{"formula": "LiCuB2C2", "sg": "P-3m1", "xc": "r2SCAN", "remark": "doubtful: it includes the strain energy of another functional's geometry", "formation energy from the elements [eV per atom]": -0.12}
{"formula": "Ge2Sc2Te5", "sg": "P-3m1", "xc": "rev-vdW-DF2", "formation energy from the elements [eV per atom]": -0.80}
{"formula": "ordered K1.5Na0.5SO4", "sg": "#164", "xc": "LAK", "formation energy from the elements [eV per atom]": -2.12}
{"formula": "PbHgSSe", "sg": "#25", "xc": "MACE-MPA-0 (machine-learned potential)", "formation energy from the elements [eV per atom]": -0.27}
{"formula": "CaCdF4", "sg": "#65", "xc": "r2SCAN", "remark": "doubtful: it includes the strain energy of another functional's geometry", "formation energy from the elements [eV per atom]": -3.31}
{"formula": "MoFeB8", "sg": "C2/m", "xc": "PET-OMat-S (machine-learned potential)", "formation energy from the elements [eV per atom]": -0.11}
{"formula": "ordered Hf0.75Zr0.25O2", "sg": "#121", "xc": "SevenNet-l3i5 (machine-learned potential)", "formation energy from the elements [eV per atom]": -3.45}
{"formula": "Sr2Pd2Zn", "sg": "#15", "xc": "MACE-MPA-0 (machine-learned potential)", "formation energy from the elements [eV per atom]": -0.61}
{"formula": "ordered AlP0.25As0.5Sb0.25", "sg": "#160", "xc": "MACE-MPA-0 (machine-learned potential)", "formation energy from the elements [eV per atom]": -0.40}
{"formula": "Ti3V3Al2C4", "sg": "P3m1", "xc": "PBEsol", "remark": "doubtful: it includes the strain energy of another functional's geometry", "formation energy from the elements [eV per atom]": -0.71}
{"formula": "TaWS4", "sg": "#10", "xc": "r2SCAN+rVV10", "remark": "doubtful: it includes the strain energy of another functional's geometry", "formation energy from the elements [eV per atom]": -0.94}
{"formula": "ScGa2AlO6", "sg": "#146", "case": "R3 ordered phase, 23% dissimilar pairs", "xc": "revPBE", "remark": "doubtful: it includes the strain energy of another functional's geometry", "formation energy from the elements [eV per atom]": -2.34}
{"formula": "CaBGeC", "sg": "#129", "xc": "MACE-MPA-0 (machine-learned potential)", "formation energy from the elements [eV per atom]": 0.14}
{"formula": "RuAgO3", "sg": "#227", "xc": "MACE-MPA-0 (machine-learned potential)", "formation energy from the elements [eV per atom]": -0.75}
{"formula": "HgIn2S4", "sg": "#111", "xc": "PET-OMAD-S+D3(BJ) (machine-learned potential)", "formation energy from the elements [eV per atom]": -0.54}
{"formula": "ordered W0.5Mo0.5", "sg": "#141", "xc": "PBE+rVV10L", "remark": "doubtful: it includes the strain energy of another functional's geometry", "formation energy from the elements [eV per atom]": 0.01}
{"formula": "KLaAl2Ge2", "sg": "#25", "xc": "r2SCAN", "remark": "doubtful: it includes the strain energy of another functional's geometry", "formation energy from the elements [eV per atom]": -0.41}
{"formula": "Cs2PdI6", "sg": "#225", "xc": "PBEsol", "formation energy from the elements [eV per atom]": -1.03}
{"formula": "W2TaSi6", "sg": "#12", "xc": "PBEsol", "formation energy from the elements [eV per atom]": -0.42}
{"formula": "PrFe2GaBi", "sg": "I4mm", "xc": "LDA", "formation energy from the elements [eV per atom]": -0.16}
{"formula": "Mn4CoNi5", "sg": "#123", "xc": "PET-OMat-S (machine-learned potential)", "remark": "doubtful: it relaxed to a cell whose proportions differ from the given one's by over 8%", "formation energy from the elements [eV per atom]": -0.01}
{"formula": "MgOsO3", "sg": "#148", "xc": "LDA", "remark": "doubtful: it includes the strain energy of another functional's geometry", "formation energy from the elements [eV per atom]": -1.90}
{"formula": "ZnMn2S4", "sg": "Fd-3m", "xc": "PBE", "remark": "doubtful", "formation energy from the elements [eV per atom]": -0.64}
{"formula": "Nb2VN3", "sg": "C2/m", "xc": "PET-MAD-S 1.6 (machine-learned potential)", "formation energy from the elements [eV per atom]": -1.16}